| crystal | space group | theory | volume [Å³ per atom] |
|---|---|---|---|
| orthorhombic Fe3Al2B2 | Cmmm, #65 | GGA-PBEsol | 10 |
| AuSnSb | F-43m | AM05 | 25 |